Calculated properties

At the r²SCAN+rVV10 level, Rb3TlU2Te6 (C2/m) shows a volume per atom of 39.3 Å3/atom.
At the r²SCAN level, tetragonal MnGaAl2 (I4/mmm) shows a shear modulus G of 54.3 GPa, an E-modulus of 135 GPa, a Poisson ratio (ν) of 0.24, a crystal density of 5.07 g/cm^3, a modulus of hydrostatic compression of 86.1 GPa and a universal anisotropy factor A_U of 0.30.
According to r²SCAN, orthorhombic Co3Ir (Pnma) has a DOS at E_F of 0.74 per eV per atom.
According to r²SCAN+rVV10, monoclinic C6H12ClNO2 (P21) has an energy above hull (E_hull) of 109 meV atom⁻¹, a cohesive energy E_c of 4.35 eV atom⁻¹ and a crystal density of 1.44 g/cm^3.
At the r²SCAN level, orthorhombic CaCu5Ga2 (Immm) shows a ρ × λ (worst axis) of 14.2 ×10⁻¹⁶ Ω m².
At the r²SCAN level, Sc4Mg3Cu (P4/mmm) shows a ħω_p of 3.62 eV, a root-mean-square Fermi velocity of 3.86 ×10⁵ m/s, a resistivity–mean free path product (ρλ) of 15.8 ×10⁻¹⁶ Ω m², a lowest plasma frequency ω_p of 2.33 eV, a highest plasma frequency ω_p in any direction of 4.11 eV and a resistivity–mean free path product along the best axis of 12.9 ×10⁻¹⁶ Ω m².
When As2Te2Se (amorphous) is measured, the optical gap is 1.2 eV (absorption gap extrapolated to 0 K). According to GW (G₀W₀@r²SCAN), As2Te2Se (R-3m) has a calculated smallest direct band-gap energy E_g,dir of 0.82 eV, a quasiparticle weight at the valence band maximum of 0.76, a quasiparticle renormalization factor Z at the CBM of 0.77, a calculated E_g^SOC of 0.53 eV and a calculated smallest direct gap including spin–orbit coupling (SOC) of 0.60 eV.
At the r²SCAN+rVV10 level, stannite Cu2ZnGeTe4 shows a C11 of 79.5 GPa, a C12 of 45.1 GPa, a C13 of 46.4 GPa, a C33 of 79.0 GPa, a C44 of 36.5 GPa and a C66 of 34.8 GPa.
According to r²SCAN, orthorhombic MnPd2 (Pnma) has a net spin moment of 0.00 μB per atom.
According to r²SCAN, rhombohedral Pd5Zn (R32) has a ħω_p of 4.31 eV, a root-mean-square Fermi velocity of 2.69 ×10⁵ m/s, a resistivity–mean free path product (ρλ) of 9.03 ×10⁻¹⁶ Ω m², a lowest plasma frequency ω_p of 3.82 eV, a highest plasma frequency ω_p in any direction of 4.53 eV and a resistivity–mean free path product along the best axis of 8.41 ×10⁻¹⁶ Ω m².
At the r²SCAN level, monoclinic Rh2SnP (P21/c) shows an absorption cross section per unit volume of a small sphere in water from 400 to 700 nm of 11 μm²/μm³ and an absorption cross section per unit volume of a small sphere in water from 700 to 1350 nm of 3.1 μm²/μm³.
At the r²SCAN+U level, hexagonal CsPu3F9 (P-6m2) shows a magnitude of m_s(Pu) with SOC of 4.28 Bohr magnetons.
At the r²SCAN + spin-orbit coupling level, monoclinic MnGa2I2Cl6 (C2/m) shows a MCA constant of 0.0073 MJ/m³, a MAE of 0.015 meV per magnetic atom and a spin magnetization μ₀M of 0.18 T.
At the r²SCAN level, tetragonal Pt8In2As (P4/mmm) shows a ⟨V_Bader⟩(Pt) of 17.7 Å³, a ⟨V_Bader⟩(In) of 12.8 Å³ and a ⟨V_Bader⟩(As) of 12.6 Å³.
At the r²SCAN+rVV10 level, tetragonal P3BrCl14 (I4/m) shows a volume per atom of 25.2 Å3/atom.
At the r²SCAN level, LaCeO2S (P3m1) shows a density of states effective mass for electrons of 2.7 m_0, an effective DOS N_c (T = 300 K) of 1.1e+20 per cm³, an energy offset of the next same-spin conduction band of 0.34 eV, an energy distance to the bottom of the conduction band of opposite spin of 0.26 eV, a hole mass of 48 m_0 and a m*_DOS,h of 19 m_0.